[DFT (r2SCAN)] MnPd7Te2 (I4/mmm, no. 139): average Mn Bader charge = 0.96 e, average Pd Bader charge = -0.22 e, average Te Bader charge = 0.28 e
[DFT (r2SCAN)] Li5HgCd4 (P4/mmm, no. 123): average Li Bader charge = 0.85 e, average Hg Bader charge = -1.00 e, average Cd Bader charge = -0.81 e
[r²SCAN+U] Mn2GeO4 (Pbam, no. 55): average Mn Bader charge = 1.51 e, average Ge Bader charge = 2.49 e, average O Bader charge = -1.38 e
[DFT (r2SCAN)] Ba3ScGa2O8 (C2/m, no. 12): average Ba Bader charge = 1.59 e, average Sc Bader charge = 2.11 e, average Ga Bader charge = 1.86 e, average O Bader charge = -1.32 e
[r²SCAN+rVV10] Rb2AgCrSe4 (Fddd, no. 70): average Rb Bader charge = 0.81 e, average Ag Bader charge = 0.26 e, average Cr Bader charge = 1.16 e, average Se Bader charge = -0.76 e
[DFT (r2SCAN)] Hf4FeCo2 (R-3m): average Hf Bader charge = 1.24 e, average Fe Bader charge = -1.23 e, average Co Bader charge = -1.86 e
[DFT (r2SCAN)] Ca2Ni3Sn (R-3m, no. 166): average Ca Bader charge = 1.28 e, average Ni Bader charge = -0.69 e, average Sn Bader charge = -0.50 e
[DFT (r2SCAN)] Bi2Ta6O19 (P63/mcm): average Bi Bader charge = 2.28 e, average Ta Bader charge = 3.08 e, average O Bader charge = -1.21 e
[r²SCAN+rVV10] C13H15NOS2 (P21): average C Bader charge = 0.10 e, average H Bader charge = 0.05 e, average O Bader charge = -1.20 e, average N Bader charge = -1.22 e, average S Bader charge = 0.15 e
[DFT (r2SCAN)] Nb3Cr3C (Fd-3m, no. 227): average Nb Bader charge = 1.02 e, average Cr Bader charge = -0.37 e, average C Bader charge = -1.95 e
[DFT (r2SCAN)] CaMnTa2N4 (Cmcm, no. 63): average Ca Bader charge = 1.47 e, average Mn Bader charge = 1.03 e, average Ta Bader charge = 2.21 e, average N Bader charge = -1.73 e
[DFT (r2SCAN)] Y2Cr3O12 (P-1, no. 2): average Y Bader charge = 2.35 e, average Cr Bader charge = 2.22 e, average O Bader charge = -0.95 e
[DFT (r2SCAN)] Fe3RhIr6 (P21/m): average Fe Bader charge = 0.76 e, average Rh Bader charge = 0.13 e, average Ir Bader charge = -0.40 e
[r²SCAN+rVV10] RbAg2OsBr8 (P-1, no. 2): average Rb Bader charge = 0.87 e, average Ag Bader charge = 0.56 e, average Os Bader charge = 1.16 e, average Br Bader charge = -0.39 e
[DFT (r2SCAN)] Sr3N2 (R-3, no. 148): average Sr Bader charge = 1.34 e, average N Bader charge = -2.01 e
[r²SCAN+rVV10] CaMg(HAsO4)2·2H2O (P-1): average Ca Bader charge = 1.65 e, average Mg Bader charge = 1.78 e, average H Bader charge = 0.64 e, average As Bader charge = 2.84 e, average O Bader charge = -1.29 e
[DFT (r2SCAN)] Mn6ZnP4 (P-6m2, no. 187): average Mn Bader charge = 0.69 e, average Zn Bader charge = 0.56 e, average P Bader charge = -1.17 e
[DFT (r2SCAN)] Sr2Cu3InGe4 (P-4m2, no. 115): average Sr Bader charge = 1.38 e, average Cu Bader charge = -0.23 e, average In Bader charge = 0.27 e, average Ge Bader charge = -0.58 e
[r²SCAN+rVV10] Ba3SrCa2Te6 (C2/m, no. 12): average Ba Bader charge = 1.40 e, average Sr Bader charge = 1.48 e, average Ca Bader charge = 1.50 e, average Te Bader charge = -1.44 e
[DFT (r2SCAN)] Y5ScMg6 (Cmmm, no. 65): average Y Bader charge = 0.99 e, average Sc Bader charge = 0.90 e, average Mg Bader charge = -0.97 e
[DFT (r2SCAN)] PdTi3Te6 (R-3, no. 148): average Pd Bader charge = -0.09 e, average Ti Bader charge = 1.46 e, average Te Bader charge = -0.71 e
[DFT (r2SCAN)] FePt6Sn (P4/mmm, no. 123): average Fe Bader charge = 1.08 e, average Pt Bader charge = -0.38 e, average Sn Bader charge = 1.22 e
[r²SCAN+rVV10] KLiIn2I8 (P-3, no. 147): average K Bader charge = 0.91 e, average Li Bader charge = 0.91 e, average In Bader charge = 1.14 e, average I Bader charge = -0.51 e
[DFT (r2SCAN)] Y5Se (Cm, no. 8): average Y Bader charge = 0.39 e, average Se Bader charge = -1.68 e
[DFT (r2SCAN)] YNiIr2Si2 (Imma, no. 74): average Y Bader charge = 1.82 e, average Ni Bader charge = -0.35 e, average Ir Bader charge = -1.53 e, average Si Bader charge = 0.79 e
[DFT (r2SCAN)] YZr2Zn3 (P4/mmm, no. 123): average Y Bader charge = 1.42 e, average Zr Bader charge = 1.09 e, average Zn Bader charge = -1.20 e
[DFT (r2SCAN)] WFe3Pd12 (P4/mmm): average W Bader charge = 1.17 e, average Fe Bader charge = 0.84 e, average Pd Bader charge = -0.31 e
[r²SCAN+U+rVV10] VOBrCl (C2): average V Bader charge = 1.96 e, average O Bader charge = -0.93 e, average Br Bader charge = -0.47 e, average Cl Bader charge = -0.56 e
[DFT (r2SCAN)] Mg3Pd2In4 (C2/m, no. 12): average Mg Bader charge = 1.43 e, average Pd Bader charge = -1.53 e, average In Bader charge = -0.31 e
[DFT (r2SCAN)] EuAl2Si2 (P-3m1, no. 164): average Eu Bader charge = 1.32 e, average Al Bader charge = 1.81 e, average Si Bader charge = -2.47 e
[r²SCAN+rVV10] KAlSb4 (Pnma, no. 62): average K Bader charge = 0.79 e, average Al Bader charge = 1.72 e, average Sb Bader charge = -0.63 e
[DFT (r2SCAN)] La2Pt2Ga (Cmmm, no. 65): average La Bader charge = 1.50 e, average Pt Bader charge = -1.26 e, average Ga Bader charge = -0.49 e